compound	space group	theory	calculated minimum direct band gap [eV]	hole effective mass mh* harmonically averaged over directions [m_0]
Mo₂ZrSe₈	P3̄m1	HSE06+D3(BJ)	0.698	0.463